First-principles data

Calculations on rhombohedral Si$_2$CGe(11-20) (R3m) (3.4 Å thick film) with PBE yield an ionization potential of 4.80 eV.
With PBEsol, we obtain for the (001) surface of AlAs (Pa-3) (13.9 Å film) an ionization potential of 5.29 eV. In the lab, AlAs (F-43m) shows an ionisation energy of 6 eV.
With WC, we obtain for the (010) surface plane of brookite (titanium(IV) oxide) (13.8 Å thick film) an ionization potential of 7.80 eV. Experiment gives TiO2 (anatase, I41/amd) an ionisation energy of 7.3 eV (valence band maximum relative to vacuum).
Calculations on a 2D slab of HfZrPtS$_6$ with PBE yield an ionization potential of 6.37 eV.
With HSE06@PBE, we obtain for the (010) surface of Li2PdO2 (Immm) (5.7 Å film) an ionization potential of 5.43 eV.
With r2SCAN, we obtain for the (11-20) surface plane of rhombohedral MgO$_2$ (magnesium dioxide) (R-3m) (7.9 Å thick film) an ionization potential of 4.74 eV.
Calculations on hexagonal trisodium bismuthide(0001) (P6$_3$/mmc) (9.6 Å thick film) with r2SCAN yield an ionization potential of 2.91 eV.
Calculations on tetragonal ordered Sn$_{0.5}$Si$_{0.5}$O$_2$(110) (I4$_1$/amd) (7.0 Å thick film) with HSE06@PBE yield an ionization potential of 9.23 eV.
Calculations on orthorhombic ordered In$_{0.5}$Al$_{0.5}$P(010) (Pmc2$_1$) (13.8 Å thick film) with PBEsol yield an ionization potential of 5.37 eV.
Calculations on rhombohedral PbCdTe$_2$(11-20) (R-3m) (6.7 Å thick film) with PBE yield an ionization potential of 4.62 eV.
Calculations on a 2D slab of monoclinic Ge$_2$Sb$_4$Se$_3$Te$_5$ (Cm) (1 monolayer) with HSE06@PBE (remark: doubtful) yield an ionization potential of 5.95 eV.
With r2SCAN, we obtain for pyrite-type iron diselenide(001) (11.4 Å thick film) (remark: doubtful) an ionization potential of 5.08 eV.
With PBE, we obtain for a 2D slab of MoSe$_2$ (molybdenum(IV) selenide) an ionization potential of 5.26 eV.
Calculations on a sheet of WMoS4 (Pm) (1 layer) with PBE+D3(BJ) yield an ionization potential of 5.81 eV.
With PBE, we obtain for the (100) surface of NaAlGe (P4/nmm) (4.2 Å film) an ionization potential of 3.10 eV.
With PBEsol, we obtain for α-anhydrous cadmium sulfate(100) (9.8 Å thick film) an ionization potential of 7.65 eV.
Calculations on a 2D slab of monoclinic TiSnS$_4$ (P2/m) (1 monolayer) with PBE+D3(BJ) yield an ionization potential of 6.31 eV.
With LAK, we obtain for the (110) surface plane of orthorhombic TiSiO$_4$ (titanium orthosilicate) (Imm2) (9.7 Å thick film) an ionization potential of 6.42 eV.
Calculations on monoclinic RbAuI$_3$(100) (C2/m) (5.9 Å thick film) with PBEsol yield an ionization potential of 4.90 eV.
Calculations on a film with its surfaces parallel to the (11-20) planes of ordered Cd$_{0.5}$Zn$_{0.5}$O (approximately 8 Å thick, indexed in the unit cell of the ordered structure) with PBE yield an ionization potential of 5.73 eV.
With LDA, we obtain for orthorhombic Sr$_2$PdO$_3$(010) (Immm) (7.9 Å thick film) an ionization potential of 3.65 eV.
With HSE03, we obtain for the (110) surface of chalcopyrite CuGaTe2 (I-42d) (4.2 Å film) an ionization potential of 5.45 eV.
Calculations on the (100) surface of CrTaO4 (Pmn21) (7.6 Å film) with PBEsol yield an ionization potential of 5.28 eV.
With MS2, we obtain for rhombohedral AlGaMgO$_4$(11-20) (R3m) (7.9 Å thick film) an ionization potential of 5.89 eV.